We ran rev-vdW-DF2//r2SCAN+rVV10 on the reaction BH2* → BH* + H* (decomposition of an adsorbed fragment; the group's H moves to a surface C atom that is two bonds from its site) at two neighbouring top atoms (C-BH2 and bare C) on otherwise H-saturated 4H-SiC(000-1) (lateral cell area of 0.98 nm²) (remark: not checked against measurements) and found that its energy change of the reaction is -0.01 eV.
We ran DFT-PBEsol on monoclinic (P21/c) Hf0.5Zr0.5O2 with C on 3.12% of the cation sites (stress-free, one quasi-random Zr16Hf15CO64 cell) (remark: not checked against measurements) and found that its average ion-clamped dielectric constant ε_∞ is 5.03.
When heavily indium-doped 3C-SiC (F-43m, doping concentration 1.8×10²¹ cm⁻³, 3.7% C-site substitution) (neutral dopants in a periodic supercell, undoped r2SCAN lattice parameters, without SOC) is calculated with LAK on r2SCAN geometries (remark: not checked against measurements), the ΔE_VBM (doped − undoped, lowest sublevel, maj. spin) is -0.261 eV, the spectral weight, lowest split VBM level (majority spin) is 79 %, the doping-induced shift of the second-lowest level of the split valence band edge (majority spin) is 2.061 eV and the spectral weight of the second-lowest VBM-derived level (majority spin) is 11 %.
When an O atom (bonded to 4 In; 2.57 Å from the defect) at an O vacancy holding one H (charge +1; as H on metal; the missing O was bonded to 3 In and 1 Zn; nearest metals Zn at 2.0 Å, In at 2.2 Å, In at 2.2 Å, In at 2.7 Å and Zn at 3.3 Å) in amorphous oxide of In and Zn in the atomic ratio 1:1 is calculated with DFT-r2SCAN (remark: not checked against measurements; a learned potential made the glass; without the cell's charged background, about 0.2 eV higher per unit of positive charge; with the core hole its sign may differ), the initial-state ΔBE(O 1s) vs. the O mean in the defect-free film is 0.60 eV and the O 1s binding energy shift without final-state effects, relative to the same atom in the absence of the defect is 0.26 eV.
When S substituting for Si at the Σ9 (221)[1-10] symmetric tilt grain boundary in fluorite CoSi2 (Si substitutional site, 2.7 Å off the boundary plane, 1 solute/1.27 nm²) is calculated with DFT-r2SCAN (remark: not checked against measurements), the segregation energy relative to a substitutional site in bulk CoSi2 (negative = favorable segregation) is 0.09 eV.
We ran HSE06 on r2SCAN geometries on an In atom (with a share of the trapped electrons; neighbours O at 2.16, 2.16, 2.24 and 2.48 Å; nearest metal In at 2.73 Å; 2.77 Å from the defect) at interstitial H (charge -1; as a hydroxyl; nearest metals In at 2.7 Å, In at 2.8 Å, In at 2.9 Å, Ga at 2.9 Å and Ga at 2.9 Å) in amorphous InGaZnO_x (In/Ga/Zn molar ratio 2/1/1) (remark: such values missed their lab check, which had only other elements; a learned potential made the glass; metals trap two of the electrons, and in HSE06 such forms are almost never as stable as charge +1; includes a lasting rearrangement of the glass) and found that its ¹¹⁵In C_Q is 541 MHz and its EFG asymmetry parameter η is 0.39.
When N_O with an additional F near the a-SiO2/a-InGaZnO4 interface, model 2 (depth in a-InGaZnO4 = 6.4 Å, relative to interface 1) is calculated with DFT-HSE06 (remark: one site in one model; a metastable level; the glass itself may hold the carrier; includes a wider rearrangement of the stack; an unsure charge correction; this method missed its lab check), the +3/+2 CTL referenced to the VBM of amorphous InGaZnO4 is 2.22 eV.
We ran r2SCAN ΔSCF on r2SCAN+rVV10 geometries on a Hf atom (bonded to 4 Br, and to N of the surface) of intact adsorbed HfBr4 on pristine TiN (100) facet (areal coverage of 0.86 per square nanometer) (remark: not checked against measurements; less sure for a transition metal in a compound) and found that its E_B(Hf 4f7/2) + Φ(adsorbate-free surface) − E_B(Hf 4f7/2 of Hf bonded to 4 Br in gas-phase HfBr4) is -5.22 eV, its initial-state component of the Hf 4f7/2 XPS chemical shift with respect to Hf coordinated by 4 Br in gaseous HfBr4, after addition of the adsorbate-free substrate's work function is -2.27 eV and its screening contribution ΔE_scr to the Hf 4f7/2 XPS shift from Hf with 4 Br nearest neighbours in HfBr4 vapour, after adding the surface's pre-adsorption work function is -2.95 eV.
When an ordered monolayer of the thiol C11H22S (R-SH → RS* + H*, R = undec-10-enyl, H* on a surface anion) on adsorbate-free Cu2O(111) (packing density 3.23 molecules/nm², 1 per supercell) is calculated with r2SCAN+rVV10 on rev-vdW-DF2 geometries (remark: this kind of calculation missed its lab check; such changes were mostly too negative; a non-stoichiometric surface may be more stable; includes a rearrangement of the surface), the coating-induced work function change Δφ from the vacuum level shift under flat-band conditions is -1.14 eV.
When gaseous MnF3 (name: manganese trifluoride) is calculated with ωB97M-V//ωB97X-D3(BJ), the F 2p contribution to the orbital from which the electron is removed in vertical ionisation is 50 %, the Mn 3d contribution to the orbital from which the electron is removed in vertical ionisation is 47 % and the RMS radius of the orbital vacated by vertical ionization is 1.4 angstrom.
We ran PBEsol + Boltzmann transport with a constant mean free path on LuPt (space group #62) (r²SCAN geometry, b < c < a setting) (remark: the same calculation in r2SCAN missed its lab check; a component's sign depends on the scattering that is assumed) and found that its normal Hall coefficient at 295 K (low field along a, negative for n-type conduction) is -1.17 ×10⁻¹⁰ m³/C, its ordinary Hall coefficient R_0 at 295 K in a weak field parallel to b (negative for electron-like carriers) is -0.018 ×10⁻¹⁰ m³/C, its weak-field ordinary Hall constant at 295 K for a c-axis field (positive if hole-like) is 1.16 ×10⁻¹⁰ m³/C and its direction-averaged ordinary low-field Hall coefficient R_H at 295 K (negative for electrons) is -0.009 ×10⁻¹⁰ m³/C.
We ran RPBE//rev-vdW-DF2 on the reaction CH3NC(CH3)N* + O* → CH3C(N)NCH2* + OH* on Cu(111) and found that its E_act vs. separately adsorbed reactants is 0.94 eV.